- In4GaPAs4(0 1 0) surface (No. 44), thickness t = 6.3 Å: DFT-PBEsol surface energy γ 0.63 J m-2
- ZrTiSi2 (Pmc21), (010) surface, 5.2 Å film: PET-MAD-S 1.6 (machine-learned potential) surface energy γ 2.35 J m-2
- Ta2O5(0 1 0) surface (No. 59), thickness t = 13.1 Å: DFT-PBE surface energy γ 0.60 J m-2
- MoPt2-type VNi2(1 1 0) surface, thickness t = 4.1 Å: DFT (LDA) (remark: doubtful: it includes the strain energy of another functional's geometry) surface energy γ 2.83 J m-2
- NbCrGe(10-10) surface (No. 189), thickness t = 11.6 Å: DFT-PBEsol (remark: doubtful) surface energy γ 2.76 J m-2
- KNO3 (R3m), (11-20) surface, 5.5 Å film: SevenNet-0 (machine-learned potential) surface energy γ 0.22 J m-2
- marcasite FeS2(0 1 0) surface (No. 58), thickness t = 5.4 Å: DFT-PBE (remark: doubtful) surface energy γ 1.16 J m-2
- Pd3CuSn4(10-10) surface (No. 164), thickness t = 3.6 Å: DFT-PBE surface energy γ 0.77 J m-2
- VO2(0 1 0) surface (No. 62), thickness t = 3.8 Å: MACE-MPA-0 (machine-learned potential) surface energy γ 0.41 J m-2
- MgZnO2 (P3m1), (11-20) surface, 9.8 Å film: WC (remark: doubtful: it includes the strain energy of another functional's geometry) surface energy γ 1.22 J m-2
- AgAl(11-20) surface (No. 187), thickness t = 4.4 Å: SevenNet-l3i5 (machine-learned potential) surface energy γ 1.06 J m-2
- Ca2Ge2Se3Te3(0 1 0) surface (No. 8), thickness t = 9.6 Å: PET-OMAD-S (machine-learned potential) surface energy γ 0.27 J m-2
- GaAlN2(11-20) surface (No. 160), thickness t = 7.8 Å: PBE+D4 (remark: doubtful: it includes the strain energy of another functional's geometry) surface energy γ 2.49 J m-2
- rock-salt SnSb (Fm-3m), (001) surface, 6.2 Å film: DFT-PBE surface energy γ 0.14 J m-2
- InBAlAs3(1 0 0) surface (No. 44), thickness t = 5.7 Å: DFT (LDA) (remark: doubtful: it includes the strain energy of another functional's geometry) surface energy γ 0.81 J m-2
- chalcopyrite CdSnAs2(1 1 0) surface, thickness t = 8.6 Å: DFT-PBE (remark: doubtful: it includes the strain energy of another functional's geometry) surface energy γ 0.44 J m-2
- TiMn2Sn(1 0 0) surface (No. 40), thickness t = 6.6 Å: MACE-MPA-0 (machine-learned potential) surface energy γ 1.26 J m-2
- NiCo2SiGe (P-6m2), (11-20) surface, 7.6 Å film: PET-OMat-S (machine-learned potential) surface energy γ 1.61 J m-2
- VReSi4(1 0 0) surface (No. 12), thickness t = 7.7 Å: DFT-PBE (remark: doubtful: it includes the strain energy of another functional's geometry) surface energy γ 2.42 J m-2
- CdZnS2(11-20) surface (No. 156), thickness t = 3.9 Å: MACE-MPA-0 (machine-learned potential) surface energy γ 0.23 J m-2
- Al2Ru (Fm-3m), (111) surface, 13.3 Å film: PET-MAD-S 1.6 (machine-learned potential) surface energy γ 1.15 J m-2
- InAl2As3(1 0 0) surface (No. 119), thickness t = 8.2 Å: SCAN (remark: doubtful: it includes the strain energy of another functional's geometry) surface energy γ 0.75 J m-2
- TiO2(0 0 1) surface (No. 62), thickness t = 13.5 Å: Buckingham (force field) surface energy γ 0.74 J m-2 [lab value: TiO2 (rutile, P42/mnm): mean surface energy 2.2 J/m² (anhydrous surface)]
- SrNi2Ge2(1 0 0) surface (No. 139), thickness t = 6.3 Å: PET-MAD-S 1.6 (machine-learned potential) surface energy γ 1.12 J m-2
- hexagonal Li3Sb (P63/mmc), (0001) surface, 16.7 Å film: MACE-MPA-0+D3(BJ) (machine-learned potential) surface energy γ 0.66 J m-2
- chalcopyrite BeSiN2(1 1 0) surface (No. 122), thickness t = 7.2 Å: DFT-PBE surface energy γ 2.42 J m-2
- Sc2AlN3(10-10) surface (No. 164), thickness t = 8.1 Å: DFT-PBE surface energy γ 2.91 J m-2
- hcp Cu(0001) surface, thickness t = 12.3 Å: DFT-PBE (remark: doubtful: it includes the strain energy of another functional's geometry) surface energy γ 1.28 J m-2 [lab value: Cu (Fm-3m): mean surface energy 1.7 J/m² (solid-vapor)]
- α-Zr (P63/mmc), (10-10) surface, 8.3 Å film: DFT-PBE (remark: doubtful: it includes the strain energy of another functional's geometry) surface energy γ 1.78 J m-2 [lab value: Zr (α (hcp), P63/mmc): mean surface energy 1.9 J/m²]
- AgCuAl(0 1 0) surface (No. 44), thickness t = 4.8 Å: DFT-r2SCAN (remark: doubtful: it includes the strain energy of another functional's geometry) surface energy γ 1.42 J m-2
- Hf4Al2CN (P-3m1), (11-20) surface, 8.0 Å film: vdW-DF-C09 (remark: doubtful: it includes the strain energy of another functional's geometry) surface energy γ 2.67 J m-2
- CSi3(1 0 0) surface (No. 42), thickness t = 10.2 Å: PET-OMat-S (machine-learned potential) surface energy γ 1.16 J m-2